Computed values

diamond cubic silicon, divacancy (Va_Si–Va_Si), charge -1, spin 1/2, about Cs symmetry, nucleus: Si with 3 Si at 2.37 to 2.44 Å, 4.36 Å from the atom with the most spin, mean of 2 alike; DD-PBE0 on HSE06 geometries (remark: the ground state is unsure; may not be the lowest state of this charge; may be spin-contaminated; not the lowest state that a search found; the isotropic part lacks core polarization); isotropic ²⁹Si hyperfine coupling a: -127 MHz; axial ²⁹Si hyperfine coupling b (A∥ = a + 2b): -5.57 MHz